Calculated properties

| formula | case | functional | result |
|---|---|---|---|
| [Ni(NH2O)(H2O)5]⁺(aq) | octahedral, triplet, ligand bound by 1 amine N; ligand, in any protonation state: hydroxylamine | B3LYP-D4/C-PCM with no outer waters | bond length from Ni to the ligand's amine N 2.069 Å; shortest bond length from Ni to water 2.101 Å; longest bond length from Ni to water 2.127 Å |
| [Ni(C3H5NO2S)(H2O)3] in water | octahedral, triplet, ligand bound by 1 amine N, 1 carboxyl O and 1 thiol S; ligand, in any protonation state: L-cysteinate | B3LYP-D4/C-PCM with no outer waters | bond length from Ni to the ligand's amine N 2.084 Å; bond length from Ni to the ligand's carboxyl O 2.088 Å; bond length from Ni to the ligand's thiol S 2.403 Å; shortest bond length from Ni to water 2.140 Å; longest bond length from Ni to water 2.169 Å |